Computed values

formula	space group	system	method	result
ScV2Pd9	P4/mmm	-	DFT (r2SCAN)	PDOS(EF) of scandium 3d orbitals per eV per atom of Sc 0.20; PDOS(EF) of vanadium 3d orbitals per eV per atom of V 1.33; PDOS(EF) of palladium 4d orbitals per eV per atom of Pd 0.27
Gd₂PbAt₂	P3̄m1, #164	-	r2SCAN+rVV10	effective mass of conduction electrons within the a–b plane 0.28 m_e; electron m* (∥ c) 1.2 m_e
Rb₂TlVI₆	R3̄, #148	-	r2SCAN+U+rVV10	average QTAIM charge of Rb 0.85 e; average QTAIM charge of Tl 0.59 e; average QTAIM charge of V 1.46 e; average QTAIM charge of I -0.63 e
CaCoOS	P6₃mc, #186	-	DFT (r2SCAN)	paramagnetic Curie temperature θp -246 K
TlCr₃V₂S₈	Cm, #8	-	DFT (r2SCAN)	band center ε_3d − E_VBM of occupied V states -2.18 eV; number of 3p electrons per sulfur atom in filled states 4.7; band center ε_3p − E_VBM of occupied S states -3.48 eV
Rh4InAs3	Imm2	-	DFT (r2SCAN)	electronic density of states at the Fermi level N(EF) 0.24 per eV per atom
ScRuRhIn	F4̄3m, #216	-	DFT (r2SCAN)	imaginary part of the interband dielectric function at 0.5 eV 34; imaginary part of the interband dielectric function at 0.75 eV 19; imaginary part of the interband dielectric function at 1 eV 18; imaginary part of the interband dielectric function at 1.25 eV 18; imaginary part of the interband dielectric function at 1.5 eV 23; imaginary part of the interband dielectric function at 2 eV 14
Ti₃MoPd	Cmcm, #63	-	DFT (r2SCAN)	imaginary part of the interband dielectric function at 0.5 eV 85; imaginary part of the interband dielectric function at 0.75 eV 76; imaginary part of the interband dielectric function at 1 eV 55; imaginary part of the interband dielectric function at 1.25 eV 47; imaginary part of the interband dielectric function at 1.5 eV 41; imaginary part of the interband dielectric function at 2 eV 34
La₃AgGeS₇	P6₃, #173	-	DFT (r2SCAN)	effective mass of conduction electrons within the a–b plane 1.9 m_e; electron m* (∥ c) 0.73 m_e
CrMn₂Fe₆	C2/m, #12	-	DFT (r2SCAN)	average QTAIM charge of Cr 0.41 e; average QTAIM charge of Mn 0.20 e; average QTAIM charge of Fe -0.13 e
Ba₂Au₃In₅	Ibam, #72	-	DFT (r2SCAN)	closest Au–In contact distance 2.76 Å; closest Ba–In contact distance 3.58 Å
V3RuRh4	Amm2	99Ru Mössbauer spectrum	DFT (r2SCAN)	δIS (Ru, rel. to Ru metal) 0.02 mm/s; e²qQ for Ru -0.19 mm/s; EFG tensor eigenvalue Vzz for Ru -2.48 ×10²¹ V/m²; EFG asymmetry (Ru) 0.45
V₃Zn₂N	P4₁32, #213	-	DFT (r2SCAN)	closest V–N contact distance 2.03 Å; shortest Zn–Zn distance 2.40 Å
CsPb	I4₁/acd, #142	-	r2SCAN+SOC	VB spin splitting 0.00 meV; VB spin-splitting coefficient α 0.00 eV Å; conduction-electron spin splitting 0.00 meV; linear spin-splitting coefficient of the conduction band 0.00 eV Å
La₂Sc₂Sn₂O	I4/mmm, #139	-	DFT (r2SCAN)	magnitude of CQ(O) 0.521 MHz; maximum oxygen nuclear quadrupole resonance (NQR) frequency 0.156 MHz
Cs₂UF₆	P3̄m1, #164	-	r2SCAN+U	formation enthalpy -3.60 eV per atom
Sr₄Ce₃PuN₈	R3̄m, #166	-	DFT (r2SCAN)	electron effective mass for density of states calculations 5.5 m_e; NC (300 K) 3.2e+20 cm^-3; energy of the next same-spin conduction band above the lowest conduction band 0.00 eV; exchange splitting between the conduction band minima of the two spin channels 0.13 eV; hole effective mass mh* 1.3 m_e; valence band DOS mass 1.0 m_e
NaLiU₂S₅	I4/m, #87	-	DFT (r2SCAN)	electron band mass 10.00 m_e
La₂Cu₄InGe₃	P4̄m2, #115	-	DFT (r2SCAN)	volume-normalized absorption cross section of a small nanosphere in water (400–700 nm) 16 μm²/μm³; volume-normalized absorption cross section of a small nanosphere in water (700–1350 nm) 7.7 μm²/μm³
MgRh₄Sn₆	I4̄2m, #121	-	DFT (r2SCAN)	imaginary part of the interband dielectric function at 3 eV 19; imaginary part of the interband dielectric function at 5 eV 10
BaSiO₃	C2/c, #15	-	DFT (r2SCAN)	bandgap pressure coefficient αP 67.5 meV/GPa; computed volumetric deformation potential of the energy gap -4.52 eV; computed logarithmic volume derivative of the minimum direct bandgap -4.62 eV; K 67.0 GPa
Cu₃SeS	P6₃mc, #186	-	DFT (r2SCAN)	spectral position of the reflectivity minimum 700 nm; reflectivity at the dip wavelength 5 %
CaAu₆Si₂	P4/mmm, #123	-	DFT (r2SCAN)	average QTAIM atomic volume of Ca 13.3 Å³; average QTAIM atomic volume of Au 20.5 Å³; average QTAIM atomic volume of Si 14.4 Å³
Y₆Cu₅Al	Cmmm, #65	-	DFT (r2SCAN)	electronic density of states at the Fermi level N(EF) 0.55 per eV per atom
Sn2Se3	Pnma	-	hybrid DFT (HSE06)	computed minimum vertical gap between the valence and conduction bands 1.25 eV; computed SOC-corrected band gap 0.98 eV; computed minimum direct band gap with spin-orbit coupling 1.23 eV
V₃C₂	Cmcm, #63	-	DFT (r2SCAN)	formation enthalpy -0.59 eV per atom
K₂Zn₅P₄	Cmcm, #63	-	DFT (r2SCAN)	electron effective mass for density of states calculations 0.38 m_e; NC (300 K) 5.8e+18 cm^-3; energy difference between the first and second conduction bands 0.23 eV; hole effective mass mh* 0.54 m_e; valence band DOS mass 1.4 m_e; Nv at 300 K 4.1e+19 cm^-3
Y2FeIrO7	Imma	-	r2SCAN+U	plasma energy ħω_p 0.44 eV; root-mean-square Fermi velocity 1.24 ×10⁵ m/s; ρλ 372 ×10⁻¹⁶ Ω m²; ωp,min 0.27 eV; largest intraband plasma frequency 0.63 eV; ρλ product along the best axis 224 ×10⁻¹⁶ Ω m²
Sr₂CdIrO₆	C2/m, #12	-	DFT (r2SCAN)	mh* (23° from c*) 1.9 m_e; hole effective mass along the b axis 2.0 m_e; hole mass 3° off [101̄] 2.9 m_e
Cs₅Au₄I	P4/mmm, #123	-	r2SCAN shifted to the HSE06 gap+SOC	zero-frequency electronic refractive index 2.30; high-frequency dielectric constant ε∞ 5.29; RI at 589 nm 2.67; long-wavelength Δn 0.009; birefringence at 589 nm 0.012; direct absorption onset at α = 1 μm⁻¹ 1.93 eV
Li₃Co₃CrO₈	C2/m, #12	-	r2SCAN+U shifted to the HSE06 gap	n (E ∥ b, λ = 589 nm) 2.68; n(589 nm, E ⊥ ab) 2.31; a-axis refractive index at 589 nm 2.59
Zr₃NbSb	C2/m, #12	-	DFT (r2SCAN)	volume-normalized absorption cross section of a small nanosphere in water (400–700 nm) 13 μm²/μm³; volume-normalized absorption cross section of a small nanosphere in water (700–1350 nm) 3.4 μm²/μm³